Calculations on MgCdZnO3 (space group P1) (69% unlike-species pairs, P1 ordering) with SevenNet-l3i5 (machine-learned potential) yield a shear sound speed (polycrystalline) of 2.546 km/s and a θD from elastic constants of 356.3 K.